Simulation summary

With r²SCAN, we obtain for alpha-Ta3P(110) surface (Ta-terminated, with 2 Ta beneath) a specific surface energy of 2.23 J m⁻².

With r²SCAN, we obtain for C54-TiSi2(010) surface (Si-terminated, with Ti beneath) a specific surface energy of 1.95 J m⁻².

Calculations on triclinic Al2Si2O5(OH)4 [P1] with r2SCAN+rVV10 yield an E_exf per unit area of 32.2 meV/Å², an energy of exfoliation of 44 meV per atom, an exfoliation energy of the unrelaxed monolayer of 64.5 meV/Å² and an electrostatic potential step across the monolayer of 1.90 eV.

Calculations on a Sb_Se center in orthorhombic Ag3SbSe4 [Pmn2_1] (site 4b at 0.25 0.62 0.5, in the growth that favours it most) with r2SCAN+rVV10 with HSE06 band edges yield a defect formation energy of the +1 charge state for E_F at the valence band edge of 1.22 eV and a defect formation energy of the -1 charge state for E_F at the valence band edge of 1.95 eV.

Calculations on orthorhombic LaRhPd(001) surface [Imma] (terminated by a half-occupied layer of La, with 2 Rh beneath) with r²SCAN yield a work function φ of 3.17 eV.

With r2SCAN with HSE06 band edges, we obtain for a V_S center in pirquitasite (Ag2ZnSnS4) [I-4] (in the growth that favours it most) (remark: further charges may be stable) a defect formation energy of the +2 charge state for E_F at the valence band edge of 0.69 eV, a defect formation energy of the +1 charge state for E_F at the valence band edge of 1.40 eV and a defect formation energy of the 0 charge state for E_F at the valence band edge of 1.35 eV.

With r2SCAN with HSE06 band edges, we obtain for a F_O center in triclinic Ba3(VO)2(PO4)4 [P-1] (site 2i at 0.27 0.69 0.98) (remark: further charges may be stable) an unpaired-spin count for q = +1 of 0.00 and an unpaired-spin count for q = 0 of 1.

With r2SCAN+rVV10, we obtain for rhombohedral Ag3VSe3S(10-11) surface [R3m] (terminated by a half-occupied layer of Ag, with 2 Se beneath, from the bulk band edges) an electron affinity (EA) of 3.71 eV.

Calculations on a Nb_Hf center in triclinic Na2HfSi2O7 [P-1] with DD-RSH-CAM yield a charge-state transition level (+1/0) referenced to the VBM of 5.01 eV, a charge-state transition level (+1/0) under the CBM of 3.79 eV, a charge-state transition level (0/-1) referenced to the VBM of 6.64 eV and a charge-state transition level (0/-1) under the CBM of 2.15 eV.

Calculations on diffusion of Ca-site Al via Ca vacancies in fluorite-type CaF2 (-1 charge state) with r²SCAN (remark: this method missed its lab check) yield a barrier to long-range migration in 3D of 1.56 eV.

With r²SCAN, we obtain for the O_i–B_Si center in zinc-blende SiGe (an ordered alloy) (remark: B_Si(-1) can rearrange into a lower defect) an E_bind (energy released on pairing) for (B_Si-O_i)′ from B_Si′ + O_i× of 0.22 eV.

Calculations on a V_Ag center in tetragonal BaAgTeF [P4/nmm] (in the growth that favours it most) with r2SCAN+rVV10 with HSE06 band edges yield a defect formation energy of the 0 charge state for E_F at the valence band edge of 0.69 eV and a defect formation energy of the -1 charge state for E_F at the valence band edge of 0.77 eV.

With r2SCAN+rVV10, we obtain for rhombohedral Y4Se2S(10-11) surface [R-3m] (terminated by a half-occupied layer of S, with Y beneath) a shift of the outer S atoms toward the vacuum, relative to the slab midplane of 0.01 angstrom.

Calculations on a Cr_Sn center in triclinic Sn(IO3)4 [P-1] with r2SCAN+rVV10 with HSE06 band edges yield an unpaired-spin count for q = +2 of 0.00, an unpaired-spin count for q = +1 of 1, an unpaired-spin count for q = 0 of 2, an unpaired-spin count for q = -1 of 3, an unpaired-spin count for q = -2 of 0.00 and an unpaired-spin count for q = -3 of 1.

Calculations on a Ba_i center in orthorhombic BaTiO3 [Amm2] with r2SCAN with HSE06 band edges (remark: By its imaginary polar vibration the perfect crystal would distort at 0 K, and these numbers are for the undistorted form) yield an unpaired-spin count for q = +2 of 0.00 and an unpaired-spin count for q = +1 of 1.

With HSE06, we obtain for a Mg_i center in orthorhombic MgHf2O5 [Cmcm] (remark: further charges may be stable) a charge-state transition level (+2/0) referenced to the VBM of 5.43 eV and a charge-state transition level (+2/0) under the CBM of 1.02 eV.